[PBEsol] Sr2TiSnO6 [I4/m] (remark: doubtful: the cell and its end members may not have kept one structure): energy of mixing ΔE_mix (reference states: SrTiO₃ and SrSnO₃, both in space group I4/mcm) = 5.228 meV atom⁻¹